Calculated properties

Formula, Space group, Functional, Density of states within about 0.4 eV of the Fermi level [states/eV per atom], Spin polarisation near the Fermi level [%], Largest spin moment on one atom [μB]
CrPdPt2, No. 123, hybrid DFT (HSE06), 0.691, 44.45, 3.459